MGGAC gives monoclinic AsIn5NP2Sb in Pm, monoclinic a density of states within about 0.4 eV of the Fermi level of 0.071 states/eV per atom.
WC gives a Ru_Na^{0} center in trigonal F6Na2Ru in P-31m, trigonal (supercell of 27 atoms) a density of states within about 0.4 eV of the Fermi level of 0.466 states/eV per atom, a spin polarisation near the Fermi level of -86.36 %, a net spin moment of the cell of 5 μB and a largest spin moment on one atom of 1.120 μB.